Simulation summary

Formula; Symmetry; Method; Result
La2Cu3ZnGe4; P-4m2; r2SCAN; "La 5d electron count per atom (filled states) 2.3; E_F-referenced center of mass of the occupied La 5d partial DOS -2.79 eV; La 4f electron count per atom (filled states) 0.2; E_F-referenced center of mass of the occupied La 4f partial DOS -1.80 eV; Cu 3d electron count per atom (filled states) 9.7; E_F-referenced center of mass of the occupied Cu 3d partial DOS -3.48 eV"
CaMnNb2N4; Cmcm; r2SCAN; "⟨V_Bader⟩(Ca) 11.2 Å³; ⟨V_Bader⟩(Mn) 8.9 Å³; ⟨V_Bader⟩(Nb) 11.0 Å³; ⟨V_Bader⟩(N) 12.5 Å³"